Within r2SCAN+U, Cs2KMn3F12 (C2/c) is found to have an effective mass mn* for electrons 3° away from the a axis of 9.9 m_0 and an electron effective mass me* along the b direction of 16 m_0.
Within r2SCAN+rVV10, C7H6BrNO (P212121, orthorhombic) is found to have an electron effective mass along [100] of 3.8 m_0 and an electron effective mass me* along the b direction of 17 m_0.
CaV2O6 (C2/m, monoclinic) was studied in DFT-r2SCAN, where its electron effective mass me* along the b direction equals 1.4 m_0, its me* (16° from a*) equals 3.6 m_0 and its electron effective mass along a direction 16° from [001] equals 27 m_0.
Within DFT-r2SCAN, KZnPO4 (Pna21, orthorhombic) is found to have a c-axis electron effective mass of 0.48 m_0, an electron effective mass me* along the b direction of 0.50 m_0 and an electron effective mass along [100] of 0.54 m_0.
Within DFT-r2SCAN, La3Si6N11 (P4bm, tetragonal) is found to have an effective mass of electrons in the (001) plane of 1.8 m_0 and a c-axis electron effective mass of 31 m_0.
C15H14CoN2O4 (P-1, triclinic) was studied in r2SCAN+rVV10, where its me* (3° from [101]) equals 1.2 m_0, its me* (12° from [10−1]) equals 9.2 m_0 and its effective mass of electrons (12° from the normal to the a–c plane) equals 47 m_0.
WS2 (P-6m2, hexagonal) was studied in r2SCAN+rVV10, where its effective mass of electrons in the (001) plane equals 0.60 m_0 and its c-axis electron effective mass equals 0.62 m_0.
Cs3CeY2Te6 (C2/m, monoclinic) was studied in r2SCAN+rVV10, where its electron effective mass along [100] equals 2.9 m_0, its electron effective mass me* along the b direction equals 3.0 m_0 and its out-of-plane (⊥ ab) electron effective mass m* equals 3.8 m_0.
C2H5N3OS (P21/c, monoclinic) was studied in r2SCAN+rVV10, where its electron effective mass me* along the b direction equals 2.4 m_0, its electron effective mass along a direction 19° from [001] equals 3.4 m_0 and its me* (19° from a*) equals 9.3 m_0.
Sr2Zn2O2TeSe (P3m1) was studied in DFT-r2SCAN, where its effective mass of electrons in the (001) plane equals 0.18 m_0 and its c-axis electron effective mass equals 0.60 m_0.
RbPtAtO6 (P312) was studied in DFT-r2SCAN, where its effective mass of electrons in the (001) plane equals 5.0 m_0 and its c-axis electron effective mass equals 2.3 m_0.
C8H18N4O5 (C2, monoclinic) was studied in r2SCAN+rVV10, where its electron effective mass me* along the b direction equals 1.5 m_0, its me* (10° from [10−1]) equals 1.9 m_0 and its me* (16° from [101]) equals 2.6 m_0.
NaLiTlBr3 (P21/m, monoclinic) was studied in r2SCAN+rVV10, where its electron effective mass me* along the b direction equals 0.44 m_0, its me* (2° from [101]) equals 0.50 m_0 and its me* (7° from [10−1]) equals 2.1 m_0.
Within r2SCAN+rVV10, NbI5 (P-1, triclinic) is found to have a me* (18° from [111]) of 1.6 m_0, a me* (16° from [1−1−1]) of 3.7 m_0 and a me* (14° from [110]) of 5.2 m_0.
Within r2SCAN+rVV10, C11H10BrF3N2O3S (P-1, triclinic) is found to have a me* (14° from [011]) of 3.2 m_0, a me* (12° from [1−11]) of 13 m_0 and a me* (12° from a*) of 16 m_0.
US2I2 (C2/m, monoclinic) was studied in r2SCAN+rVV10, where its effective mass mn* for electrons 8° away from the a axis equals 8.7 m_0 and its conduction-band effective mass at 8° from the normal to the (001) plane equals 44 m_0.